[PBE0-D3(BJ)] gas-phase reaction As(OMe)3 → AsH(OMe)2 + HCHO: imaginary frequency of the transition state (absolute value) = 334 cm^-1, transition-state C-H bond length (bond being broken) = 1.295 Å, transition-state As-O bond length (bond being broken) = 2.219 Å, As···H separation in the TS structure for the nascent bond = 1.817 Å
[r2SCAN-D4//ωB97X-D3(BJ)] ionizing electron–MnI(CO)2 collision producing MnI(CO) + CO⁺ + 2e in the gas phase (remark: not checked against measurements): E_th (thermochemical, 0 K) = 14.74 eV
[PBE0-D3(BJ)//ωB97X-D3(BJ)] the gas-phase dissociative ionization e⁻ + BF → B⁺ + F + 2 e⁻ (remark: not checked against measurements): E_th (thermochemical, 0 K) = 16.32 eV
[DD-r2SCAN] gallium(III) nitride, Ga-site Rh, global-minimum configuration found for each charge state (remark: not checked against measurements): lowest diagonal component of the elastic dipole tensor in its principal axes, for charge state -1 and a Fermi level at the valence band edge (positive if it swells the crystal) = 7.5 eV, intermediate principal value of the force dipole tensor (elastic dipole, positive for dilation of the crystal) in the -1 charge state, E_F at the valence band top = 7.5 eV, largest eigenvalue of the defect force-dipole tensor at charge -1, with the Fermi level at the valence band edge (positive when the defect expands the lattice) = 10.6 eV
[DFT (PBEsol)] Cl in place of Al at the NiAl(110) / 3C-SiC(111) (Si-terminated) coincidence interface, interfacial solute density of one atom per 1.16 nm², 10:14 surface cells in coincidence at 10.9°, SiC side strained by 1.4% and -0.6% (remark: the same calculation in r2SCAN missed its lab check; an idealized interface, with no sites tried inside the SiC; includes a transfer of charge that parted faces wouldn't have): effect of solute on work of separation, per solute atom, Rice-Wang (positive = cohesion-enhancing, negative = embrittling), SiC-side fracture surface carrying the solute = -1.96 eV
[r2SCAN+rVV10 on rescaled rev-vdW-DF2 geometries] atomic O on the Si-terminated CoSi2(111) surface, 2.0 O atoms/nm², most stable site (remark: the same calculation in rev-vdW-DF2 missed its lab check on pure metals; the thin clean slab is slightly more stable with its upper planes slid): energy of adsorption per O atom from H2O gas with release of H2 gas (negative for an exothermic process) = -0.14 eV
[r2SCAN ΔSCF on r2SCAN+rVV10 geometries] (10-10) surface of AlN with one NH2 group bound to each outermost aluminum atom and one hydrogen atom to each outermost nitrogen atom, Al atom (in C3H9AlNO; bonded to O and N, and to 2 N of the surface) of the adsorbed product of the step N-AlMe(OiPr)* + NH3 → N-Al(NH2)(OiPr)* + CH4 (earlier: AlMe2(OiPr) monomer binds at N-H and loses Me as CH4), surface coverage 1.08 nm⁻² (remark: its lab check passed, but had no case like this; its calibration, in a metal, may not carry over; the product may have lower forms): E_B(Al 2p3/2) (adsorbate-free surface E_vac = 0, calibrated to one experimental line) = 77.71 eV
[HSE06 (relaxed in HSE06)] O vacancy in amorphous In–Ga–Zn–O with a cation ratio In:Ga:Zn of 4:1:1, 174-atom supercell, sample 4, E_F at the CBM, referenced to ½O2 (remark: a learned potential made the glass; not checked against measurements): minimum formation energy among the sites for charge 0 = 2.51 eV
[transition-state theory on optB88-vdW//r2SCAN+rVV10] amorphous SiO2 with 4.1×10¹⁴ OH/cm², reaction O-H* + APTES → O-Si(OEt)2(C3H8N)* + EtOH (APTES = (3-aminopropyl)triethoxysilane), 10 Pa gas pressure, 1.45 nm² cell (remark: r2SCAN+rVV10 missed its lab check on sticking probabilities; a lower path may exist; one patch of a glass that a learned potential made; the slab has a lower form; with estimated vibrations): log₁₀ of the net reaction rate per surface site (s⁻¹) at 150 °C, side reactions ignored = -2.0, log₁₀ of the net reaction rate per surface site (s⁻¹) at 250 °C, side reactions ignored = 0.8, log₁₀ of the net reaction rate per surface site (s⁻¹) at 350 °C, side reactions ignored = 0.9, log₁₀ of the net reaction rate per surface site (s⁻¹) at 450 °C, side reactions ignored = 0.1
[r2SCAN+rVV10] CuInP2S6-type monolayer of CuInP2Se6, second-lowest form kept from a search in a 1×2 cell, on the polar form's lattice, space group P21 (remark: not checked against measurements; only roughly relaxed, and may have returned to the polar or another known form): relative energy with respect to the polar structure = 40 meV per 10-atom cell, magnitude of the electrostatic potential step across it = 0.000 V, thickness t between the top and bottom planes of atoms = 3.95 Å
[ωB97X-D3(BJ)] gaseous BH(NH2)2, name: diaminoborane: ZPE = 1.818 eV, lowest harmonic vibrational frequency = 358 cm^-1, harmonic wavenumber of the highest-frequency mode = 3744 cm^-1
[TASK] Li2AuIn (F-43m) (remark: not checked against measurements): Fermi surface area (both spin channels included) = 30.7 Å⁻², ⟨v_F⟩ = 12.2 ×10⁵ m/s, Fermi-level DOS per atom = 0.275 states/(eV atom)
[r2SCAN with HSE06 band edges] rutile magnesium fluoride, interstitial As (remark: a lower state may be missing; an unsure finite-size correction; such peaks were too low in GaN): PL band maximum ħω_max for radiative capture of a CBM electron in charge state +2 = 2.90 eV
[DFT (r2SCAN)] amorphous In-Zn-O with In:Zn = 1:2, Zn atom (neighbours O at 1.89, 1.93 and 1.97 Å; nearest metal Zn at 2.77 Å; 2.26 Å from the defect) at an O vacancy (charge +1; the missing O was bonded to 2 In and 2 Zn; nearest metals In at 2.0 Å, Zn at 2.3 Å, Zn at 2.5 Å, In at 2.7 Å and Zn at 3.2 Å) (remark: not checked against measurements; a learned potential made the glass; it may ionize in a larger cell; the isotropic part lacks core polarization; this form is never the stable one in HSE06): isotropic HFCC of ⁶⁷Zn = 89.0 MHz, smallest-magnitude principal value of the ⁶⁷Zn hyperfine tensor = 81.0 MHz, ⁶⁷Zn hyperfine tensor eigenvalue of second-largest magnitude = 84.0 MHz, ⁶⁷Zn HFC tensor principal value of greatest magnitude = 102 MHz
[harmonic transition-state theory on optB88-vdW//rev-vdW-DF2] the reaction SiCl* → Cl* + Si* on Si-terminated hexagonal MoSi2(10-11) (remark: the same calculation in rev-vdW-DF2 missed its lab check on barriers): decadic logarithm of the forward rate coefficient in s⁻¹ at 200 °C = 5.0, decadic logarithm of the forward rate coefficient in s⁻¹ at 300 °C = 6.3, decadic logarithm of the forward rate coefficient in s⁻¹ at 400 °C = 7.3, log10(k_rev/s⁻¹) at 300 °C, per site at unit coverages = 5.0
[r2SCAN ΔSCF] amorphous In-Ga-Zn oxide (In:Ga:Zn = 1:2:1), Ga atom (neighbours O at 1.85, 1.88, 1.89 and 1.92 Å; nearest metal Zn at 2.77 Å; 2.91 Å from the defect) at an O vacancy (charge +2; the missing O was bonded to 1 In and 2 Ga; nearest metals In at 1.8 Å, Ga at 2.1 Å, Ga at 2.9 Å, Zn at 3.2 Å and Ga at 3.3 Å) (remark: not checked against measurements; a learned potential made the glass; without the cell's charged background, about 0.2 eV higher per unit of positive charge): Ga 2p binding energy relative to the average for gallium in the defect-free film = 0.18 eV